Computed values

* MgMoO6H6 (space group P1): r2SCAN+U+rVV10 theoretical density 3.39 g/cc, ΔE vs. competing phases 28 meV atom⁻¹
* Ag2K3Te2Cl (space group R-3m): r2SCAN+rVV10 theoretical density 4.19 g/cc, crystal binding energy relative to isolated atoms 3.05 eV atom⁻¹
* NZP-type SrZr4P6O24: r²SCAN theoretical density 3.28 g/cc, ΔE vs. competing phases -16 meV atom⁻¹, crystal binding energy relative to isolated atoms 6.26 eV atom⁻¹; vs experiment: Sr0.5Zr2(PO4)3 (alloy, R-3): density = 3.33 g/cm³ (ceramic, X-ray density, XRD Rietveld refinement)
* MoSr3O6 (space group R-3): r²SCAN theoretical density 5.08 g/cc, ΔE vs. competing phases 33 meV atom⁻¹, crystal binding energy relative to isolated atoms 5.65 eV atom⁻¹
* OsCrBa2O6 (space group P-6m2): r2SCAN+U theoretical density 7.50 g/cc, ΔE vs. competing phases 14 meV atom⁻¹
* FeMoS3O12 (space group R-3): r²SCAN theoretical density 3.21 g/cc, ΔE vs. competing phases 17 meV atom⁻¹, crystal binding energy relative to isolated atoms 4.65 eV atom⁻¹
* U3ON2 (space group C2/m): r²SCAN theoretical density 14.31 g/cc, crystal binding energy relative to isolated atoms 6.69 eV atom⁻¹, density of states at the Fermi energy 0.73 per eV per atom
* MoBaO3Cl2 (space group P1): r2SCAN+rVV10 theoretical density 4.15 g/cc, ΔE vs. competing phases 104 meV atom⁻¹, crystal binding energy relative to isolated atoms 5.16 eV atom⁻¹
* Ni3RbO6 (space group P63/mcm): r2SCAN+rVV10 theoretical density 4.42 g/cc, ΔE vs. competing phases -17 meV atom⁻¹, crystal binding energy relative to isolated atoms 4.49 eV atom⁻¹
* Ca4SiSBr2 (space group Cccm): r2SCAN+rVV10 theoretical density 2.96 g/cc, crystal binding energy relative to isolated atoms 4.13 eV atom⁻¹
* HgGeTeO6 (space group P312): r²SCAN theoretical density 7.40 g/cc, ΔE vs. competing phases -31 meV atom⁻¹, crystal binding energy relative to isolated atoms 3.80 eV atom⁻¹
* Tl2GeBr6 (space group P-3m1): rev-vdW-DF2 theoretical density 5.76 g/cc, ΔE vs. competing phases 57 meV atom⁻¹
* K2SnGeF6 (space group R3): rev-vdW-DF2 theoretical density 2.85 g/cc, ΔE vs. competing phases 59 meV atom⁻¹
* VBa11O13 (space group P4/mmm): r2SCAN+U theoretical density 5.98 g/cc, ΔE vs. competing phases 14 meV atom⁻¹
* Ni2PdO3 (space group P-3m1): r2SCAN+U theoretical density 7.59 g/cc, ΔE vs. competing phases 177 meV atom⁻¹
* Al2Rb2Se3S (space group P-1): r2SCAN+rVV10 theoretical density 3.42 g/cc, ΔE vs. competing phases 25 meV atom⁻¹, crystal binding energy relative to isolated atoms 3.92 eV atom⁻¹